Q: What does DFT-PBE give for the (11-20) rhombohedral In3Al2PAs4 surface in R3m, no. 160 (film 4.2 angstroms in thickness)?
A: The calculated smallest direct gap is 1.870 eV.